RbYO$_{2}$ (R$\bar{3}$m, #166), [11$\bar{2}$0]–[1$\bar{1}$00] shear strain: +1.12% / DFT-PBEsol / average nearest-neighbor distance ⟨d$_{NN}$⟩: 2.439 Å / smallest first-neighbour distance of oxygen: 2.293 Å / longest O–neighbour distance in the first coordination sphere: 2.306 Å
HfFeIr$_{2}$Co$_{2}$Ga$_{2}$ (P$\bar{4}$m2, #115) / DFT (LDA) / magnetic moment: 0.46 μB per atom
MnAu$_{8}$Cu$_{2}$ (C2/m, #12), (100)-plane biaxial strain: +1.5% / DFT-PBEsol / magnetic moment: 0.37 μB per atom
Cu$_{2}$Mo$_{2}$O$_{7}$ (P$\bar{1}$, #2) / DFT-PBEsol / transverse acoustic velocity v$_{T}$ in polycrystalline form: 1.864 km/s / Debye temperature from elastic wave velocities: 272.1 K